First-principles data

We ran r²SCAN on Zn5Pd (space group Pmmn, No. 59) and found that its unscreened free-carrier plasma energy ħω_p is 8.22 eV, its smallest eigenvalue of the unscreened plasma frequency tensor is 7.79 eV, its lowest bulk plasmon energy is 12.57 eV, its −ε′/ε″ (633 nm) is 1.0, its solar absorptivity of the opaque material is 22 % and its visible light transmittance of a 10 nm film is 23 %.
We ran r²SCAN on CuPd2Ti (space group Pmmn, No. 59) and found that its unscreened free-carrier plasma energy ħω_p is 4.43 eV, its smallest eigenvalue of the unscreened plasma frequency tensor is 3.45 eV, its lowest bulk plasmon energy is 9.68 eV, its solar absorptivity of the opaque material is 43 %, its visible light transmittance of a 10 nm film is 17 % and its hyperbolic window width is 0.00 eV.
We ran r²SCAN on AuPd3Ba2 (space group R-3m, No. 166) and found that its unscreened free-carrier plasma energy ħω_p is 3.49 eV, its smallest eigenvalue of the unscreened plasma frequency tensor is 3.17 eV, its lowest bulk plasmon energy is 7.47 eV, its solar absorptivity of the opaque material is 50 %, its visible light transmittance of a 10 nm film is 27 % and its hyperbolic window width is 0.00 eV.
We ran r²SCAN on GaZnNiMn (space group F-43m, No. 216) and found that its unscreened free-carrier plasma energy ħω_p is 6.37 eV, its lowest bulk plasmon energy is 15.18 eV, its −ε′/ε″ (633 nm) is 0.05, its solar absorptivity of the opaque material is 43 %, its visible light transmittance of a 10 nm film is 43 % and its ⟨ε2^inter⟩ (800–2500 nm) is 9.6.
When Rh2PrSi2 (space group I4/mmm, No. 139) is calculated with r²SCAN, the unscreened free-carrier plasma energy ħω_p is 4.25 eV, the smallest eigenvalue of the unscreened plasma frequency tensor is 3.65 eV, the lowest bulk plasmon energy is 2.55 eV, the energy width of the transparent range above the plasmon is 0.00 eV, the −ε′/ε″ (633 nm) is 0.14 and the solar absorptivity of the opaque material is 44 %.
When Ba3Al11 (space group Immm) is calculated with r²SCAN, the unscreened free-carrier plasma energy ħω_p is 3.77 eV, the smallest eigenvalue of the unscreened plasma frequency tensor is 3.23 eV, the lowest bulk plasmon energy is 11.93 eV, the −ε′/ε″ (633 nm) is 0.19, the solar absorptivity of the opaque material is 35 % and the visible light transmittance of a 10 nm film is 16 %.
When Bi3GaBa2 (space group Pmm2, No. 25) is calculated with r2SCAN+rVV10, the unscreened free-carrier plasma energy ħω_p is 2.93 eV, the smallest eigenvalue of the unscreened plasma frequency tensor is 2.80 eV, the lowest bulk plasmon energy is 10.66 eV, the solar absorptivity of the opaque material is 54 %, the visible light transmittance of a 10 nm film is 31 % and the hyperbolic window width is 0.07 eV.
We ran r²SCAN on Pd5CuP (space group P4/mmm) and found that its unscreened free-carrier plasma energy ħω_p is 5.15 eV, its −ε′/ε″ (633 nm) is 0.28, its solar absorptivity of the opaque material is 37 %, its visible light transmittance of a 10 nm film is 27 %, its hyperbolic window width is 0.00 eV and its ⟨ε2^inter⟩ (800–2500 nm) is 36.
When YRh2GeSi (space group I4mm) is calculated with r²SCAN, the unscreened free-carrier plasma energy ħω_p is 4.20 eV, the smallest eigenvalue of the unscreened plasma frequency tensor is 3.57 eV, the lowest bulk plasmon energy is 15.09 eV, the −ε′/ε″ (633 nm) is 0.08, the solar absorptivity of the opaque material is 43 % and the visible light transmittance of a 10 nm film is 31 %.
When Al2ZnTi (space group P4/mmm, No. 123) is calculated with r²SCAN, the unscreened free-carrier plasma energy ħω_p is 5.13 eV, the smallest eigenvalue of the unscreened plasma frequency tensor is 5.00 eV, the lowest bulk plasmon energy is 16.08 eV, the solar absorptivity of the opaque material is 47 %, the visible light transmittance of a 10 nm film is 19 % and the hyperbolic window width is 0.00 eV.
We ran r²SCAN on Pd3Co2 (space group R-3m, No. 166) and found that its unscreened free-carrier plasma energy ħω_p is 6.18 eV, its smallest eigenvalue of the unscreened plasma frequency tensor is 5.11 eV, its lowest bulk plasmon energy is 8.25 eV, its −ε′/ε″ (633 nm) is 0.84, its solar absorptivity of the opaque material is 26 % and its visible light transmittance of a 10 nm film is 22 %.
When AlTa4C3 MAX phase is calculated with r²SCAN, the unscreened free-carrier plasma energy ħω_p is 3.53 eV, the smallest eigenvalue of the unscreened plasma frequency tensor is 3.00 eV, the lowest bulk plasmon energy is 22.97 eV, the solar absorptivity of the opaque material is 46 %, the visible light transmittance of a 10 nm film is 14 % and the hyperbolic window width is 0.00 eV.
When Pd2AgTe4 (space group Fd-3m, No. 227) is calculated with r2SCAN+rVV10, the unscreened free-carrier plasma energy ħω_p is 2.87 eV, the lowest bulk plasmon energy is 8.07 eV, the −ε′/ε″ (633 nm) is 0.11, the solar absorptivity of the opaque material is 43 %, the visible light transmittance of a 10 nm film is 30 % and the ⟨ε2^inter⟩ (800–2500 nm) is 32.
We ran r2SCAN+rVV10 on Sr3AgGa (space group Cmcm) and found that its unscreened free-carrier plasma energy ħω_p is 3.06 eV, its smallest eigenvalue of the unscreened plasma frequency tensor is 2.77 eV, its lowest bulk plasmon energy is 9.59 eV, its −ε′/ε″ (633 nm) is 0.74, its solar absorptivity of the opaque material is 39 % and its visible light transmittance of a 10 nm film is 49 %.
When Mg6SnBi2 (space group Immm) is calculated with r2SCAN+rVV10, the unscreened free-carrier plasma energy ħω_p is 4.74 eV, the smallest eigenvalue of the unscreened plasma frequency tensor is 2.86 eV, the lowest bulk plasmon energy is 11.70 eV, the solar absorptivity of the opaque material is 50 %, the visible light transmittance of a 10 nm film is 32 % and the hyperbolic window width is 0.48 eV.
We ran r²SCAN on GaNi6Te2 (space group I4mm, No. 107) and found that its unscreened free-carrier plasma energy ħω_p is 2.78 eV, its smallest eigenvalue of the unscreened plasma frequency tensor is 1.68 eV, its lowest bulk plasmon energy is 17.89 eV, its −ε′/ε″ (633 nm) is 0.52, its solar absorptivity of the opaque material is 38 % and its visible light transmittance of a 10 nm film is 30 %.